DFT results

According to HSE06 hybrid DFT, CsCmS4 in P4/nbm has a calculated band gap of 2.11 eV. At the r2SCAN+U level, MoInF6 in R-3 shows a gap slope with pressure of -9.4 meV/GPa, a calculated gap slope with log volume of 0.19 eV, a calculated least direct gap slope with log volume of 0.52 eV, a log moment slope with log volume of 0.00 and a hydrostatic bulk modulus of 20.2 GPa. According to r2SCAN+U, VY3Li4O8 in C2 has an electron density of states mass of 17 m_e, an effective density of conduction states at 300 K of 1.7e+21 per cm³, a distance to the next conduction band of its spin of 1.10 eV, a hole mass of 26 m_e, a hole density of states mass of 13 m_e and an effective density of valence states at 300 K of 1.1e+21 per cm³. According to r2SCAN meta-GGA, Y2InAl in Amm2 has a calculated band gap of 0.00 eV. As measured, Te (P3121) has a refractive index of 4.8 (at 8000 nm, in the basal plane) and a refractive index of 6.3 (single crystal, at 4000 nm, along c). At the r2SCAN shifted to the HSE06 gap + spin-orbit coupling level, Te in P63mc shows a refractive index at 589 nm (across c) of 3.60 and a refractive index at 589 nm (along c) of 4.84. According to r2SCAN+U, NiHgSrF6 in P-31c has an other spins edge below the valence band top of 0.10 eV and an other spins edge above the conduction band bottom of 0.04 eV. According to r2SCAN meta-GGA, VAlGe in Fdd2 has a resistivity times mean free path along worst axis of 34.2 ×10⁻¹⁶ Ω m². According to r2SCAN+rVV10, RhCs2OCl5 in Cmcm has a bulk modulus of 19 GPa. According to r2SCAN meta-GGA, PtSi in R-3m has a field gradient Vzz (Si) of 0.59 ×10²¹ V/m² and a field gradient's asymmetry (Si) of 0.06. According to r2SCAN meta-GGA, Sn3Au3K in Pmmn has an electrons per atom (filled shells, Sn 5p) of 2.7 and a band centre from the Fermi level (filled shells, Sn 5p) of -3.38 eV. According to r2SCAN+rVV10, Hg5CsCl11 in C2/m has an electron mass (at 3° from the normal to the ab plane) of 0.32 m_e, an electron mass (along b) of 0.68 m_e and an electron mass (at 3° from a) of 0.76 m_e. At the r2SCAN+rVV10 level, C18H10N2SSe in Pmn21 shows a field gradient Vzz (S) of -23.8 ×10²¹ V/m², a field gradient's asymmetry (S) of 0.73, a quadrupole coupling size (S) of 40.0 MHz and a highest NQR line (S) of 21.7 MHz. According to r2SCAN+rVV10, ulexite (NaCaB5O6(OH)6·5H2O) has a nearest neighbours (H–O) of 0.97 Å, a nearest neighbours (B–O) of 1.35 Å, a nearest neighbours (Na–O) of 2.33 Å and a nearest neighbours (Ca–O) of 2.39 Å. According to r2SCAN meta-GGA, Cs4HTeCl in I4mm has a r2SCAN gap without the coupling of 2.38 eV. According to r2SCAN meta-GGA, Y2MnRh4P3 in P-4m2 has a states at the Fermi level per eV per atom of its element (Y 4d) of 0.63, a states at the Fermi level per eV per atom of its element (Mn 3d) of 0.48, a states at the Fermi level per eV per atom of its element (Rh 4d) of 0.41 and a states at the Fermi level per eV per atom of its element (P 3p) of 0.23. At the HSE06 hybrid DFT level, CsDyTe4 in P4/nbm (remark: 4f levels left out) shows a calculated band gap of 0.68 eV. At the r2SCAN meta-GGA level, LaZn3Al in Cmme shows an absorption of a small sphere in water (400 to 700 nm) of 15 μm²/μm³ and an absorption of a small sphere in water (700 to 1350 nm) of 6.5 μm²/μm³. At the r2SCAN meta-GGA level, SnCdCu2Se2S2 in C2 shows a distance to the next valence band of 0.01 eV. According to r2SCAN+U, MnV3P6O24 in P1 has a field gradient Vzz (Mn) of -0.64 ×10²¹ V/m², a field gradient's asymmetry (Mn) of 0.28, a quadrupole coupling size (Mn) of 5.14 MHz and a highest NQR line (Mn) of 1.52 MHz. At the r2SCAN meta-GGA level, Bi7Cu4S12 in C2/m shows a states at the Fermi level per eV per atom of its element (Bi 6s) of 0.005, a states at the Fermi level per eV per atom of its element (Bi 6p) of 0.27, a states at the Fermi level per eV per atom of its element (Cu 3d) of 0.020 and a states at the Fermi level per eV per atom of its element (S 3p) of 0.050. According to r2SCAN+rVV10, C22H32N12O10Zn in P-1 has an electron density of states mass of 18 m_e, an effective density of conduction states at 300 K of 1.9e+21 per cm³, a distance to the next conduction band of 0.56 eV, a hole mass of 10 m_e, a hole density of states mass of 6.8 m_e and an effective density of valence states at 300 K of 4.5e+20 per cm³. According to r2SCAN + spin-orbit coupling, AcV3B4O12 in R3 has an orbital moments (spins along c, V) of -0.028 μB and an orbital moments (spins along a, V) of -0.028 μB. At the r2SCAN meta-GGA level, SnMgF6 in Fm-3m shows a mean electron effective mass of 0.64 electron masses. According to r2SCAN meta-GGA, ZrMnCo2Ir2Al2 in P-4m2 has a volume of 13.9 Å³ per atom.